DFT results

crystal & space group & system & functional & remark & result \\
\hline
NaAlMoO$_{4}$F$_{2}$ & #14 & window: 700 1400 & r2SCAN & - & frequency of the most intense Raman mode in the 700–1400 cm⁻¹ range 968 cm^-1; Raman scattering efficiency of the strongest peak in the 700–1400 cm⁻¹ range 121.6 10⁻⁹ per cm and steradian; total Raman scattering efficiency in the 700–1400 cm⁻¹ range (excluding LO modes) 215.4 10⁻⁹ per cm and steradian; peak area of the strongest Raman mode in the 700–1400 cm⁻¹ region normalized to the area of the entire spectrum 29 %; maximum phonon frequency ω$_{max}$ at the Gamma point (no NAC) 991 cm^-1 \\
TiNbO$_{4}$(OH) & #62 & window: 700 1400 & r2SCAN & with a line 95% as strong at 944 cm⁻¹ & frequency of the most intense Raman mode in the 700–1400 cm⁻¹ range 840 cm^-1 \\
BiRe$_{3}$O$_{12}$ & #176 & window: 700 1400 & r²SCAN+rVV10 & - & frequency of the most intense Raman mode in the 700–1400 cm⁻¹ range 989 cm^-1; Raman scattering efficiency of the strongest peak in the 700–1400 cm⁻¹ range 238.9 10⁻⁹ per cm and steradian; total Raman scattering efficiency in the 700–1400 cm⁻¹ range (excluding LO modes) 747.4 10⁻⁹ per cm and steradian; peak area of the strongest Raman mode in the 700–1400 cm⁻¹ region normalized to the area of the entire spectrum 18 %; maximum phonon frequency ω$_{max}$ at the Gamma point (no NAC) 1046 cm^-1 \\
ThW2O8 & P-3m1 & - & r2SCAN & with a line 81% as strong at 1012 cm⁻¹ & frequency of the most intense Raman mode in the 700–1400 cm⁻¹ range 749 cm^-1 \\